{"formula": "monoclinic ScCu3In2O6", "sg": "C2/m, monoclinic", "case": "[010] axis strained uniaxially by +1%", "xc": "PBEsol", "cell volume per atom [Å³ per atom]": 13}
{"formula": "Mg2SSe", "sg": "P-4m2", "xc": "LDA", "calculated E_gap [eV]": 2.5}